- Pb2Cd2SSe3 (Cm), at 3 gigapascals: WC hole eff. mass (directional harmonic avg.) 0.430 m_0
- Zr2Cr2CN3 (Imm2): SevenNet-l3i5 (machine-learned potential) formation enthalpy -0.7 eV/atom
- ScTi2NbO7 (Cmcm): DFT-r2SCAN theoretical density 5.042 g/cc, average nearest-neighbor distance 2.023 angstrom, a-axis lattice constant 9.887 angstrom, length of lattice vector b 7.150 angstrom, c lattice constant 6.440 angstrom, avg. NN distance at the Ti site (7 neighbors) 2.061 angstrom
- Ti3NbCo2 (P4/mmm): DFT-PBEsol formation enthalpy -0.3 eV/atom